Computed values

LuCu4Al8 [I4/mmm], r2SCAN structure by PBEsol + Boltzmann transport with a constant mean free path (remark: the same calculation in r2SCAN missed its lab check) → apparent carrier density from the size of the mean Hall coefficient at 295 K 4.79 ×10²² cm⁻³, Hall mobility at 295 K per nm of mean free path 0.768 cm²/(V s)
wurtzite Al<sub>0.67</sub>Sc<sub>0.33</sub>N with 12.5% Zn on the cation sublattice compensated by V_N on 4.17% of N sites, zero external stress, random alloy modelled by one Al<sub>26</sub>Sc<sub>16</sub>Zn<sub>6</sub>N<sub>46</sub> SQS by DFT (PBEsol) → static permittivity perpendicular to c (at fixed strain) 10.68, static permittivity along c (at fixed strain) 15.87
gas-phase reaction AsMe2(SH) → AsMe2 + SH by PBE0-D3(BJ) (remark: not checked against measurements) → bond dissociation enthalpy at 298 K 271.9 kJ/mol, reaction entropy at 298 K and 1 bar 149 J/(mol K)
one Ir dopant at a first-layer W lattice site of the W(110) slab by rev-vdW-DF2 (remark: this method missed its lab check on pure metals) → substitution energy (Ir taken from solid Ir, W returned to solid W) -0.57 eV, segregation energy (from the like site 4.4 Å deep, negative if this site is favored) -1.26 eV
additional aluminum atom in the amorphous AlN matrix, total charge +3, sample mean over the set of cells by r2SCAN+rVV10 on r2SCAN geometries (remark: not checked against measurements; a learned potential made the glass; a lower path may be missing) → barrier to migrate 10 Å from its lowest site 3.63 eV
bare Co(0001), reacted AlMe3 (split into CH3Al (on Co) and 2 × CH3 (on Co)), coverage 1.19 per nm² by r2SCAN on r2SCAN+rVV10 geometries (remark: other products may be lower) → work function with the adsorbate 4.02 eV
gaseous PtBr(CO)2, name: bromodicarbonylplatinum by CCSD(T)//ωB97X-D3(BJ) (remark: not checked against measurements) → vertical ionization energy 8.50 eV, adiabatic ionization energy 8.30 eV, vertical electron affinity 2.43 eV, adiabatic electron affinity 3.22 eV, anion vertical detachment energy 3.94 eV
adsorbed tin cluster of 3 atoms on single-layer MoS<sub>2</sub>, non-reacted adsorption configuration by r2SCAN+rVV10 (remark: this method missed its lab check) → energy of the heaped or upright form less the flat-lying form 0.47 eV
CH<sub>3</sub>CNHCH<sub>3</sub>(a) → CH<sub>3</sub>CNHCH<sub>2</sub>(a) + H(a) on the Ru(0001) facet by harmonic transition-state theory on RPBE//rev-vdW-DF2 → log10 of the forward rate constant in s⁻¹ (200 °C) 4.3, log10 of the forward rate constant in s⁻¹ (300 °C) 5.8, log10 of the forward rate constant in s⁻¹ (400 °C) 6.8, log10 of the backward rate constant in s⁻¹ (300 °C, per site at unit coverages) 6.3
low-quartz SiO<sub>2</sub> (0001) surface capped with F at 9.7 atoms per nm², etch step (*O)SiF3 + HF(g) → *OH + SiF4(g) (HF breaking the last Si-O back bond; once the site has reacted with 1 HF), 1.44 nm² surface cell by transition-state theory on HSE06-D3(BJ)//r2SCAN+rVV10 with a ωB97M-V cluster correction (remark: r2SCAN+rVV10 missed its lab check on barriers) → log10 of the rate of crossing the barrier in s⁻¹ (from the gas at 1 Torr, per free site, 25 °C) -14.2, log10 of the rate of crossing the barrier in s⁻¹ (from the gas at 1 Torr, per free site, 250 °C) -7.3, log10 of the rate of crossing the barrier in s⁻¹ (from the gas at 1 Torr, per free site, 600 °C) -3.6, log10 of the rate constant of crossing the barrier in s⁻¹ (from the adsorbed state, 25 °C) -8.3, log10 of the rate constant of crossing the barrier in s⁻¹ (from the adsorbed state, 250 °C) -0.1
bare alpha-MoO<sub>3</sub>(010), etch step ClF3(g) → ClF2 (on 1 O) + F (on 1 Mo) (ClF3 breaking its Cl-F bond), 1.29 nm² surface cell by rev-vdW-DF2//r2SCAN+rVV10 (remark: not checked against measurements; the slab may be too thin) → activation barrier (from the adsorbed state) 0.45 eV, transition-state energy (relative to the separated reactants) 0.21 eV, reverse barrier 0.03 eV, overall barrier (largest rise from any state to a later one) 0.45 eV
silicon, Zn<sub>Si</sub>-Zn<sub>Si</sub> associate, charge 0, spin 1, about D3d symmetry, nucleus: Si with 4 Si at 2.35 to 2.36 Å, 3.8 Å from the atom with the most spin, mean of 12 alike by r2SCAN on HSE06 geometries (remark: the ground state is unsure; probably depends on the cell's size) → net spin on the atom (in its Voronoi cell) 0.018 electrons
otherwise H-terminated 4H-SiC(0001) with bilayer steps, reaction SiCl2(g) + CH3* → CH2(SiHCl2)* (insertion in a surface bond) at a surface C atom at a step's edge, H on an adjacent C, 2.62 nm² surface cell by HSE06-D3(BJ)//r2SCAN+rVV10 (remark: not checked against measurements) → adsorption energy before reaction (negative if bound) -0.64 eV, reaction energy (from the separated reactants to the product) -1.69 eV
P-doped silica glass (PSG, atomic P/Si = 1/8, Si<sub>32</sub>P<sub>4</sub>O<sub>74</sub> supercell), reaction Si-O + HF → Si-F + H-O of one molecule with one Si-O bond, one site chosen for a low-lying TS, d(Si–O) = 1.62 Å, ∠Si–O–Si = 132°, 4 O on the attacked Si, 2 Si on the leaving O by r2SCAN on r2SCAN+rVV10 geometries (remark: not checked against measurements; the glass is a bond-switching model) → energy of the molecule beside the bond before it reacts (relative to the free gas and the empty glass) -0.50 eV
amorphous mixed oxide of indium, gallium and zinc in the atomic proportions 1:1:2, O atom (bonded to 1 In, 1 Ga and 2 Zn at 1.87 to 2.60 Å), defect-free quenched configuration #2 by HSE06 on r2SCAN geometries (remark: such values missed their lab check; a learned potential made the glass) → quadrupole coupling C_Q of ¹⁷O 2.60 MHz
low-density a-InGaZnO<sub>4</sub> (4.75 g/cm³) with interstitial O, where the defect of charge 0 is a peroxide species, first O coordinated to Zn at 1.92 Å and In at 2.20 Å, second to In at 2.14 and 2.31 Å by DD-PBE0 (remark: a learned potential made the glass; not checked against measurements, and a related check on crystals missed; a single hole may be bound too weakly; one site in one model; includes a lasting rearrangement of the glass) → effective correlation energy U -0.93 eV
Si<sub>3</sub>H<sub>8</sub>* + I* → SiH<sub>3</sub>SiH<sub>2</sub>SiH<sub>2</sub>* + HI* on Si-terminated Mo<sub>3</sub>Si(110) by harmonic transition-state theory on RPBE//rev-vdW-DF2 → log10 of the forward rate constant in s⁻¹ (200 °C, per site at unit coverages) -0.4, log10 of the forward rate constant in s⁻¹ (300 °C, per site at unit coverages) 1.9, log10 of the forward rate constant in s⁻¹ (400 °C, per site at unit coverages) 3.5
the gas-phase protolysis Ir(EtCp)(cod) + HI → Ir(cod)I + EtCpH, EtCpH: 1-ethylcyclopentadiene, cod: 1,5-cyclooctadiene by transition-state theory with Eckart tunneling on PW6B95-D3(BJ)//ωB97X-D3(BJ) (remark: the same calculation in ωB97M-V missed its lab check on rates) → log10 of the rate constant in cm³ molecule⁻¹ s⁻¹ (100 °C, high-pressure limit) -22.3, log10 of the rate constant in cm³ molecule⁻¹ s⁻¹ (200 °C, high-pressure limit) -20.5, log10 of the rate constant in cm³ molecule⁻¹ s⁻¹ (300 °C, high-pressure limit) -19.4, log10 of the rate constant in cm³ molecule⁻¹ s⁻¹ (400 °C, high-pressure limit) -18.6
rhombohedral BaTiO3 [R3m], C on O's site by DD-RSH-CAM (remark: a charge may not be stable) → transition level above valence band (+4/+1) 3.45 eV, transition level below conduction band (+4/+1) 1.85 eV
wurtzite AlN with B on 16.7% of the cation sites, with the dopants filling whole columns along c, stress-free, Al40B8N48 cell, single domain by r2SCAN+rVV10 (remark: this method missed its lab check) → piezoelectric constant d33 4.8 pm/V, piezoelectric constant d31 -1.9 pm/V, piezoelectric constant d15 -1.3 pm/V, piezoelectric constant d33,f of a clamped film (along c) 3.66 pm/V
lone sodium adatom on suspended monolayer 1H-WSe<sub>2</sub> with a tungsten monovacancy, adsorption minimum, atom coming from beneath the sheet by r2SCAN+rVV10 → Bader charge of Na 0.89 e, Hirshfeld moment of Na 0.00 μB, net spin moment 1 μB, shortest Na-Se distance 2.80 Å
adsorbed CH<sub>3</sub>CH<sub>2</sub>CH<sub>3</sub> on Ir(211) by rev-vdW-DF2 (remark: this method missed its lab check on binding energies) → harmonic free energy of adsorption at 10 Pa (200 °C) 0.54 eV, harmonic free energy of adsorption at 10 Pa (300 °C) 0.77 eV, harmonic free energy of adsorption at 10 Pa (400 °C) 0.99 eV
gaseous SnH3(SMe), name: trihydrido(methanethiolato)tin by PBE0-D3(BJ)//ωB97X-D3(BJ) (remark: not checked against measurements) → vertical ionization energy 8.77 eV, adiabatic ionization energy 8.45 eV, adiabatic electron affinity 0.26 eV, anion vertical detachment energy 1.55 eV
a single Ag adatom on Cu(100) under 1.5% of biaxial tension by r2SCAN+rVV10 → distance to the nearest Cu atom (at its lowest site) 2.57 Å, height above the clean surface's outermost atom (at its lowest site) 1.81 Å, Bader charge (at its lowest site) -0.06 e, magnitude of its Hirshfeld spin moment (at its lowest site) 0.00 μB
WCl<sub>6</sub> adsorbed on the clean α-Al<sub>2</sub>O<sub>3</sub>(0001) surface, coverage 0.73 per nm², reacted: split into WOCl5 (with O from the surface, on Al) and Cl (on Al), 1 W-Cl bond opened by HSE06-D3//r2SCAN+rVV10 (remark: not checked against measurements; other products may be lower) → reactive adsorption energy from the gas (negative if exothermic) -3.54 eV
gas-phase reaction SiFCl<sub>2</sub>⁻ → SiCl<sub>2</sub> + F⁻ by ωB97M-V//ωB97X-D3(BJ) (remark: not checked against measurements) → dissociation energy at 0 K 4.05 eV
wurtzite-structure GaN with 50% of its cation sites occupied by In, zero external stress, random alloy modelled by one Ga<sub>24</sub>In<sub>24</sub>N<sub>48</sub> SQS by DFT (LDA) (remark: not checked against measurements) → lattice constant a 3.327 Å, lattice constant c 5.396 Å
amorphous mixed oxide of indium, gallium and zinc in the atomic proportions 2:1:2, Zn atom (bonded to 4 O; 2.57 Å from the defect) at an O vacancy (charge 0; the missing O was bonded to 1 In, 1 Ga and 2 Zn; nearest metals Zn at 1.5 Å, Ga at 1.7 Å, In at 1.9 Å, Zn at 2.6 Å and Zn at 3.6 Å) by DFT (r2SCAN) (remark: such values missed their lab check; a learned potential made the glass) → quadrupole coupling C_Q of ⁶⁷Zn 33.5 MHz, field-gradient asymmetry η 0.30
gas-phase ion-pair formation e⁻ + iPrNH2 → (CH3)2CNH2⁺ + H⁻ + e⁻, parent molecule: isopropylamine by ωB97M-V//ωB97X-D3(BJ) (remark: not checked against measurements) → thermochemical threshold energy at 0 K 8.24 eV
HfO<sub>2</sub> (polar orthorhombic, Pca2_1) co-doped with Gd on 12.5% and Ge on 6.25% of cation sites, with charge-compensating vacancies on 3.12% of the O sublattice, zero external stress, random alloy modelled by one Hf<sub>26</sub>Gd<sub>4</sub>Ge<sub>2</sub>O<sub>62</sub> SQS by DFT (LDA) (remark: not checked against measurements) → Hill bulk modulus 191 GPa, Hill shear modulus 80 GPa
MoF<sub>6</sub> + SiH<sub>3</sub>N(CH<sub>3</sub>)<sub>2</sub> → Mo(N(CH<sub>3</sub>)<sub>2</sub>)F<sub>5</sub> + SiH<sub>3</sub>F (ligand exchange, gas phase) by transition-state theory with Eckart tunneling on PBE0-D3(BJ)//ωB97X-D3(BJ) (remark: not checked against measurements; overstated, as the saddle lies below the reactants) → log10 of the rate constant in cm³ molecule⁻¹ s⁻¹ (100 °C, high-pressure limit) -17.7, log10 of the rate constant in cm³ molecule⁻¹ s⁻¹ (200 °C, high-pressure limit) -17.4, log10 of the rate constant in cm³ molecule⁻¹ s⁻¹ (300 °C, high-pressure limit) -17.1, log10 of the rate constant in cm³ molecule⁻¹ s⁻¹ (400 °C, high-pressure limit) -16.9
C<sub>2</sub>H<sub>5</sub>* dissociation to C<sub>2</sub>H<sub>4</sub>* + H* over the Ru/Si-terminated CsCl-type RuSi(110) slab by optB88-vdW//rev-vdW-DF2 (remark: not checked against measurements) → reaction energy (each species adsorbed separately) 0.12 eV